DFT results

| compound | space group | case | functional | computed widest DOS gap near the Fermi level EF [eV] | computed gap between the highest occupied and lowest unoccupied levels [eV] |
|---|---|---|---|---|---|
| Cs6Cl5Br | Cmmm, No. 65 | neutral missing Cl atom (site 1 of 3), 24-atom host supercell | PBE+D3(BJ) | 3.711 | 0.070 |